Simulation summary

InGa3Al4N8 (space group P1, triclinic), neutral In interstitial, 32-atom supercell / PBEsol (remark: doubtful) / net spin moment of the cell: 0.079 μB / largest spin moment on one atom: 0.007 μB
Ba2InO3F(100) surface (space group P4/nmm, tetragonal), 6.2 Å thick layer / PBEsol / electron affinity: 2.6 eV
Na2ThAg2Se4(001) surface (space group C2/m, monoclinic), 20.8 Å thick layer / vdW-DF2 / electron affinity: 3.2 eV
tetragonal CrB (space group I41/amd), (100) surface, 4.3 Å film / r2SCAN (remark: doubtful) / density of states within about 0.2 eV of the Fermi level: 0.645 states/eV per atom / spin polarisation near the Fermi level: 12.79 % / largest spin moment on one atom: 2.311 μB
Li3PO4 (space group I-42m, tetragonal) / TASK / mean electron mass: 0.69 electron masses
Sb3Se4 (space group R-3m, rhombohedral), two-dimensional crystal, 1-layer / HSE06+D3(BJ) / calculated band gap: 0.0 eV
Ti4InC2P (space group P-6m2, hexagonal) / PET-OMat-S (machine-learned potential) (remark: without LO-TO splitting) / top optical phonon: 590 cm⁻¹
CdZn3S3Se (space group P3m1, trigonal), substitutional Mg impurity at the Cd site (next to 4 S), 1 in every 8 substituted / HSE06 / calculated widest gap near the Fermi level: 1.814 eV / calculated gap between filled and empty levels: 1.814 eV
Sr5Ca2 (space group C2/m, monoclinic) / HSE06 (remark: doubtful: it includes the strain energy of another functional's geometry) / energy of formation: 0.0 eV per atom
ZnBi2O4(010) surface (space group C2/m, monoclinic), 5.1 Å thick layer / r2SCAN+rVV10 / ionization potential: 5.1 eV
Zr3Pd3Zn2Al (space group Cm) / PBEsol / density of states within about 0.4 eV of the Fermi level: 0.674 states/eV per atom
TiNbMo2 (space group Fm-3m, cubic), neutral Ti antisite on the Nb site, 32-atom supercell, referenced to the pure elements / PET-OMAD-S (machine-learned potential) / defect formation energy: 0.1 eV